Zn2SnGeN4 (space group Pc) was studied in DD-RSH-CAM, where its calculated energy gap equals 2.66 eV.